Calculated properties

Calculations on substitutional As on the Se site (As_Se) in Se2Si (P21/c) (crystallographic site 4e, x/a = 0.49, y/b = 0.19, z/c = 0.73) with HSE yield a (+1/0) CTL above the VBM of 0.70 eV, a donor ionization energy (+1/0) of 2.54 eV, an acceptor ionization energy (0/−1) of 1.70 eV and a (0/−1) CTL below the CBM of 1.54 eV.
With r2SCAN with HSE06 band edges, we obtain for a vacant Be site (Vac_Be) in wurtzite BeTe an acceptor ionization energy (0/−1) of 0.15 eV, a (0/−1) CTL below the CBM of 2.76 eV, a (−1/−2) CTL above the VBM of 0.61 eV and a (−1/−2) CTL below the CBM of 2.31 eV.
Calculations on a neutral vacant Ba site (Vac_Ba) in BaIr2O6 (P-31m) (Ba-rich chemical potentials) with r²SCAN yield a ΔE_f of 8.29 eV.
With r2SCAN with HSE06 band edges, we obtain for Zn vacancy in Cu6Zn3As4S12 (R3) (in the growth that favours it most) (remark: further charges may be stable) a defect formation energy at the valence band maximum (q = -2) of 1.51 eV.
Calculations on Sn on Ga's site next to interstitial H in InGaZnO4 (P2/m) (an ordered alloy) with HSE yield a total magnetic moment in charge state +2 of 0 Bohr magnetons and a total magnetic moment in charge state 0 of 0 Bohr magnetons.
With r²SCAN, we obtain for the (100) facet of B12MgSi2 (Pnma) (Mg termination above 2 Si) a Δz of surface Mg (positive away from the slab center) of 0.73 Å.
With r²SCAN, we obtain for the (110) facet of GeO8Y4 (Pnma) (YO termination above O) a theoretical forbidden gap width at the crystal surface of 1.94 eV.
Calculations on the Mg-C pair (Mg_Si–C_Si) in 4H-CSi with HSE yield a total magnetic moment in charge state -1 of 1 Bohr magnetons and a total magnetic moment in charge state -2 of 0 Bohr magnetons.
Calculations on the (01-12) facet of C18La11Mn3 (R-3) (LaC (out of La2C3) termination above LaC, C, LaC2 (out of La2C3) and C, from the bulk band edges) with HSE yield an EA of 2.00 eV.
Calculations on the (101) facet of scheelite-type KO4Re (K termination above O) with r²SCAN yield a theoretical forbidden gap width at the crystal surface of 4.59 eV.
Calculations on a self-trapped hole in C15H15NSe2 (P-1) with r2SCAN+rVV10 yield an energy gain upon self-trapping of 0.03 eV, a level position above the VBM of 0.12 eV and a strain energy of the distorted lattice of 0.09 eV.
Calculations on the (010) facet of C7Y4 (P21/c) (a half layer of Y termination above C) with r²SCAN yield a mean surface energy γ of 2.03 J/m2 and a mean tensile surface stress τ (in-plane average) of -0.4 N/m.
With r2SCAN+rVV10, we obtain for the (100) facet of ordered GaSb0.25As0.75 (P-43m) (a half layer of SbAs termination above 2 Ga) an azimuthally averaged tensile surface stress of 1.4 N/m.
Calculations on the (100) facet of Fe2GeMn (P4/mmm) (FeMn termination above FeGe) with r²SCAN yield a work function φ of 4.33 eV.
Calculations on substitutional N on the O site (N_O) in laurionite-type HIOPb with r2SCAN with HSE06 band edges yield a no-phonon line energy for electron trapping by the defect in charge state 0 of 2.79 eV, an E_rel (e⁻ capture at q = 0) of 0.60 eV, a mean energy of the phonons coupled to electron capture by a center of charge 0 of 30 meV, a HR factor S, lower limit (e⁻ capture, charge state 0) of 20.0, a classical energy barrier to non-radiative electron capture by the defect in charge state 0 of 2.00 eV and a peak emission energy E_em for electron capture at charge 0 (if radiative) of 2.19 eV.
With HSE, we obtain for the Mg-Al pair (Mg_Sc–Al_Sc) in cubic O3Sc2 (Ia-3) (remark: the host may rearrange around Al_Sc–Mg_Sc(+1)) a total magnetic moment in charge state +1 of 2 Bohr magnetons.